{"formula": "stannic sulfide (SnS2)", "sg": "Fd-3m", "xc": "r²SCAN", "bulk modulus [GPa]": 45, "shear modulus [GPa]": 30, "tensile modulus [GPa]": 73, "experiment": "SnS2 (P-3m1): bulk modulus 27.9 GPa"}